SrPd4SnAs2 (space group P4/mmm) | DFT-r2SCAN | Sr 4d partial density of states at the Fermi level per eV per Sr atom: 0.23 | Pd 4d partial density of states at the Fermi level per eV per Pd atom: 0.30 | Sn 5s partial density of states at the Fermi level per eV per Sn atom: 0.054 | Sn 5p partial density of states at the Fermi level per eV per Sn atom: 0.54 | As 4s partial density of states at the Fermi level per eV per As atom: 0.053 | As 4p partial density of states at the Fermi level per eV per As atom: 0.34
Rb2NaAl6F21 (space group C2, #5) | DFT-r2SCAN | energy spacing of the two uppermost valence bands: 0.01 eV
CdPaF6 (space group Fm-3m, #225) | DFT-r2SCAN | average volume per atom: 21.6 A^3/atom
LaBi3Ni4O12 (space group P1, #1) | r²SCAN+U shifted to the HSE06 gap | static refractive index n(0): 2.62 | optical dielectric constant: 6.86 | index of refraction n for 589 nm light: 2.94 | birefringence Δn at long wavelengths: 0.142 | 589 nm birefringence: 0.685 | direct absorption onset at α = 1 μm⁻¹: 1.77 eV
PdPt7Bi2Sb2 (space group I4/mmm, #139) | DFT-r2SCAN | spectral width of the hyperbolic regime: 0.00 eV | average interband dielectric loss factor ε″ over the 800–2500 nm band: 46
LaCe2Ge (space group P2_1/m, #11) | DFT-r2SCAN | ΔEf: -0.54 eV atom⁻¹
ScGa2Al3 (space group C2/c) | DFT-r2SCAN | Sc 3d partial density of states at the Fermi level per eV per Sc atom: 0.63 | Ga 4s partial density of states at the Fermi level per eV per Ga atom: 0.067 | Ga 4p partial density of states at the Fermi level per eV per Ga atom: 0.27 | Al 3p partial density of states at the Fermi level per eV per Al atom: 0.21
C3H7N5O6 (space group P-1, #2) | r²SCAN+rVV10 shifted to the HSE06 gap | 589 nm refractive index for polarization 43° off the c-axis: 1.42 | index of refraction at 37° to the a-axis for a wavelength of 589 nm: 1.80 | refractive index at 589 nm for light polarized at 27° to b: 1.86